First-principles data

elementary step cyclo[C(CH$_{3}$)(O)CHCCHCH]* + O* -> cyclo[C(CH$_{3}$)(O)CHCCCH]* + OH* on the Rh(100) surface by RPBE//rev-vdW-DF2 => activation barrier from the separately adsorbed reactants 1.20 eV
reaction Ni(tmeda)Cl* + AlH(CH3)2Cl* → Ni(tmeda)(CH3)Cl* + AlH(CH3)Cl* on Al-terminated Ni2Al3(10-11), tmeda: tetramethylethylenediamine by RPBE//rev-vdW-DF2 (remark: the barrier may be far too high, as the path may not begin at the reactant's lowest pose) => activation barrier from the separately adsorbed reactants 1.93 eV
reaction Ni(tmeda)Cl* + Al(CH3)3Cl* → Ni(tmeda)(CH3)Cl* + Al(CH3)2Cl* on Al/Ni-terminated NiAl(110), tmeda: tetramethylethylenediamine by r2SCAN+rVV10//rev-vdW-DF2 (remark: the same calculation in rev-vdW-DF2 missed its lab check; a lower minimum lies just before the saddle; only an estimate, as no saddle converged; further bonds break past the saddle) => activation barrier from the separately adsorbed reactants 0.93 eV
surface step CH$_{3}$CH$_{2}$OH* + I* → CH$_{3}$CH$_{2}$O* + HI* on an Mo(110) slab carrying 5.3 preadsorbed I atoms per nm², 1.12 nm² surface supercell by optB88-vdW//rev-vdW-DF2 (remark: the same calculation in rev-vdW-DF2 missed its lab check on clean surfaces' barriers; the layer rearranges into a higher form than its reference, and a lower one may exist) => activation barrier from the separately adsorbed reactants 1.46 eV, reverse activation barrier from the separately adsorbed products 0.70 eV, energy of the transition state less that on the clean surface, both relative to the gas 1.30 eV
the reaction Al(C2H5)3F* + ZrF3* → Al(C2H5)2F* + Zr(C2H5)F3* on Al-terminated D023-ZrAl3(110) by r2SCAN+rVV10//rev-vdW-DF2 (remark: the same calculation in rev-vdW-DF2 missed its lab check; the path's real top is probably higher; only an estimate, as no saddle converged) => activation barrier from the separately adsorbed reactants 0.09 eV
AlH$_{3}$* + CuI* → AlH$_{3}$I* + Cu* reaction on η2-phase CuAl(001) (Al/Cu-terminated, b < c < a) by rev-vdW-DF2 (remark: this method missed its lab check) => activation barrier from the separately adsorbed reactants 0.73 eV
reaction Ir(CH2CHCHCH2)(Cp)* + O* → Ir(CH2CHCHCH2)* + cyclo[CH(O)CHCHCHCH]* on Ir(211) precovered with 7.7 O per nm², 1.82 nm² surface supercell by RPBE//rev-vdW-DF2 (remark: the path's real top is probably higher; only an estimate, as no saddle converged) => activation barrier from the separately adsorbed reactants 2.48 eV
surface step HfNF$_{2}$* + H* → HfNF* + HF* on the Hf/N-terminated (100) face of HfN by optB88-vdW//rev-vdW-DF2 (remark: the same calculation in rev-vdW-DF2 missed its lab check; freeing the products takes more than this barrier; the path's real top is probably higher; a lower minimum lies just before the saddle; only an estimate, as no saddle converged; a reactant or product has no intact minimum) => activation barrier from the separately adsorbed reactants 2.72 eV
reaction Ni(tmeda)Cl2* + H* → Ni(tmeda)Cl* + HCl* on Ni/Si-terminated NiSi(111) precovered with 2.6 H per nm², 1.54 nm² cell, tmeda: tetramethylethylenediamine by r2SCAN+rVV10//rev-vdW-DF2 (remark: the same calculation in rev-vdW-DF2 missed its lab check on clean surfaces' barriers; an adsorbed state may be short-lived; the layer rearranges into a higher form than its reference, and a lower one may exist) => activation barrier from the separately adsorbed reactants 1.46 eV
Al(N(CH3)2)2* + RuCl2(CO)3* → Al(N(CH3)2)2Cl* + RuCl(CO)3* on the Al/Ru-terminated RuAl(110) surface by RPBE//rev-vdW-DF2 (remark: the barrier may be too low, as DFT didn't follow the whole path) => activation barrier from the separately adsorbed reactants 0.61 eV
surface step MoI$_{4}$* + Si* → MoI$_{3}$* + SiI* on the Si-terminated Mo$_{3}$Si(110) surface carrying 17.7 preadsorbed Si per nm², 1.35 nm² surface supercell by RPBE//rev-vdW-DF2 (remark: the surface itself rearranges; the search may have missed a lower arrangement of the layer; the path may rise further; only an estimate, as no saddle converged) => activation barrier from the separately adsorbed reactants 0.73 eV, reverse activation barrier from the separately adsorbed products 2.25 eV
Al(CH$_{3}$)$_{3}$I* + Cu* → Al(CH$_{3}$)$_{2}$I* + Cu(CH$_{3}$)* on θ-CuAl$_{2}$(101) with mixed Al/Cu termination by r2SCAN+rVV10//rev-vdW-DF2 (remark: the same calculation in rev-vdW-DF2 missed its lab check; the saddle is only one stage's, and another may be higher; DFT didn't follow the whole path) => activation barrier from the separately adsorbed reactants 0.56 eV
reaction WOCl4* + Si* → WOCl3* + SiCl* on Si-terminated tetragonal WSi2(112) precovered with 12.1 O per nm², 1.24 nm² surface supercell by optB88-vdW//rev-vdW-DF2 (remark: the same calculation in rev-vdW-DF2 missed its lab check on clean surfaces' barriers; the surface itself rearranges; it may split as it lands; the layer rearranges into a higher form than its reference, and a lower one may exist; the barrier may be far too high, as the path may not begin at the reactant's lowest pose; may include a further rebuilding of the surface; a lower path may have been missed) => activation barrier from the separately adsorbed reactants 5.06 eV